[PBEsol on r2SCAN geometries] amorphous Al2O3 sandwiched between W(110) electrodes with 6.2 additional O atoms/nm², Si on Al's site (3.1 Å into the amorphous Al2O3 from the electrode's outer plane; nearest its centre are Si at 0.0 Å, O at 1.6 Å and O at 1.6 Å) in a stack (remark: atoms' shifts narrowly missed their lab check; one small model of the interface; the stack has a lower, rebuilt form; includes a wider rearrangement of the stack): defect-induced initial-state Al 2p core-level shift for one atom 3.1 Å from the defect center = 0.14 eV, initial-state O 1s core-level shift (CLS) in binding energy due to the defect for a single atom at 3.1 Å from its centre (lower in value of 2 inequivalent sites there) = 0.22 eV, change in O 1s binding energy on introducing the defect (initial-state model, single atom, higher in value of 2 kinds of site 3.1 Å from the defect centre) = 0.32 eV, defect-induced initial-state O 1s core-level shift for one atom 3.2 Å from the defect center = -0.58 eV, defect-induced initial-state Al 2p core-level shift for one atom 3.2 Å from the defect center = 0.11 eV, defect-induced initial-state Al 2p core-level shift for one atom 3.3 Å from the defect center = 0.31 eV